DFT results

Q: What does HSE06 ΔSCF on r²SCAN geometries give for an O atom (of a hydroxyl; neighbours Ga at 2.18 Å (which has 6 O), In at 2.22 Å (5 O), In at 2.45 Å (6 O); H at 0.967 Å; 0.97 Å from the defect) at an O vacancy holding two H (charge +2; as one H on metal and a hydroxyl; the missing O was bonded to 2 In and 1 Ga; nearest metals Ga at 1.9 Å, In at 2.2 Å, In at 2.2 Å, In at 3.4 Å and In at 3.7 Å) in amorphous In-Ga oxide (In:Ga = 2:1) (remark: a learned potential made the glass; without the cell's charged background, about 0.2 eV higher per unit of positive charge)?
A: The O 1s chemical shift in binding energy, referenced to the average of all O sites in the defect-free film is 1.77 eV.

Task: estimate the r²SCAN on r²SCAN+rVV10 geometries result for a Si atom (in ClSi; bonded to Cl, and to 2 N of the surface) of reacted SiCl2 (split into ClSi (on N and Ta) and Cl (on Ta)) on clean cubic TaN(100) in a distorted geometry (coverage 0.65 × 10¹⁴ cm⁻²) (remark: the thin slab distorts; the surface is metastable, as it has a lower form; includes a rearrangement of the slab; other products may be lower).
Answer: atoms-in-molecules (AIM) charge on Si in the ground state 1.72 e, final-state partial charge on Si from Bader analysis, including the charge of the core hole 1.44 e and change in adsorbate Bader electron population from the ground state to the core-hole state (overestimates electron transfer) 1.09

Q: What does HSE06 on r²SCAN geometries give for an O atom (bonded to 1 Ga and 3 Zn; 3.04 Å from the defect) at an O vacancy holding one H (charge -1; as H on metal; the missing O was bonded to 1 Ga and 3 Zn; nearest metals Ga at 1.8 Å, Zn at 2.1 Å, Zn at 2.2 Å, Zn at 2.8 Å and Zn at 3.2 Å) in Ga-Zn-O in the amorphous phase (Ga:Zn at. ratio 1:2) (remark: such values missed their lab check; a learned potential made the glass; metals trap two of the electrons, and in HSE06 such forms are almost never as stable as charge +1)?
A: The oxygen-17 quadrupolar coupling C_Q is -2.16 MHz.

Q: What does HSE06 + a hydrogenic model with r²SCAN's band mass give for Hf on Pb's site in rock-salt PbSe (Fm-3m) (remark: spin-orbit coupling matters here, and is left out; less sure for a partly filled d or f shell; this method missed its lab check)?
A: The double donor level (+2/+1) above Ev is 0.72 eV, the double donor level (+2/+1) below Ec is 0.00 eV, the donor level (+1/0) above Ev is 0.72 eV and the donor level (+1/0) below Ec is 0.00 eV.